DFT results

| compound | space group | functional | volume [Å³ per atom] |
|---|---|---|---|
| Pd9Mg2Sc | No. 123 | r²SCAN | 15.4 |